DFT results

With DFT-r2SCAN, we obtain for Ni7Ti3As4 in C2/m, no. 12 a 46 component of the elastic stiffness tensor in Voigt notation of 1.5 GPa.
Calculations on Zn3Te2Se in Cc, no. 9 with r2SCAN+rVV10 yield a 11 component of the elastic stiffness tensor in Voigt notation of 98.8 GPa, a 12 component of the elastic stiffness tensor in Voigt notation of 39.1 GPa, a 13 component of the elastic stiffness tensor in Voigt notation of 32.3 GPa, a 22 component of the elastic stiffness tensor in Voigt notation of 98.4 GPa, a 23 component of the elastic stiffness tensor in Voigt notation of 32.6 GPa and a 33 component of the elastic stiffness tensor in Voigt notation of 105 GPa.
Calculations on SnIn3Pt12 in P4/mmm, no. 123 with DFT-r2SCAN yield a 11 component of the elastic stiffness tensor in Voigt notation of 292 GPa, a 12 component of the elastic stiffness tensor in Voigt notation of 187 GPa, a 13 component of the elastic stiffness tensor in Voigt notation of 183 GPa, a 33 component of the elastic stiffness tensor in Voigt notation of 292 GPa, a 44 component of the elastic stiffness tensor in Voigt notation of 81.0 GPa and a 66 component of the elastic stiffness tensor in Voigt notation of 82.6 GPa.
Calculations on C10H16BrN3 in Cc, no. 9 with r2SCAN+rVV10 yield a 46 component of the elastic stiffness tensor in Voigt notation of -0.4 GPa.
Calculations on La4Pt3Zn in Pmm2 with DFT-r2SCAN yield a 11 component of the elastic stiffness tensor in Voigt notation of 97.8 GPa, a 12 component of the elastic stiffness tensor in Voigt notation of 57.7 GPa, a 13 component of the elastic stiffness tensor in Voigt notation of 62.7 GPa, a 22 component of the elastic stiffness tensor in Voigt notation of 97.1 GPa, a 23 component of the elastic stiffness tensor in Voigt notation of 70.9 GPa and a 33 component of the elastic stiffness tensor in Voigt notation of 88.0 GPa.
Calculations on Pd13Te2 in P-1, no. 2 with DFT-r2SCAN yield a 45 component of the elastic stiffness tensor in Voigt notation of -7.3 GPa, a 46 component of the elastic stiffness tensor in Voigt notation of 0.5 GPa and a 56 component of the elastic stiffness tensor in Voigt notation of 3.9 GPa.
Calculations on Ga2Cu2Zr in I4/mmm, no. 139 with DFT-r2SCAN yield a 11 component of the elastic stiffness tensor in Voigt notation of 178 GPa, a 12 component of the elastic stiffness tensor in Voigt notation of 98.4 GPa, a 13 component of the elastic stiffness tensor in Voigt notation of 112 GPa, a 33 component of the elastic stiffness tensor in Voigt notation of 184 GPa, a 44 component of the elastic stiffness tensor in Voigt notation of 62.0 GPa and a 66 component of the elastic stiffness tensor in Voigt notation of 72.2 GPa.
With r2SCAN+U, we obtain for AlCrMoO6 in P42nm a 11 component of the elastic stiffness tensor in Voigt notation of 308 GPa, a 12 component of the elastic stiffness tensor in Voigt notation of 209 GPa, a 13 component of the elastic stiffness tensor in Voigt notation of 140 GPa, a 33 component of the elastic stiffness tensor in Voigt notation of 477 GPa, a 44 component of the elastic stiffness tensor in Voigt notation of 126 GPa and a 66 component of the elastic stiffness tensor in Voigt notation of 227 GPa.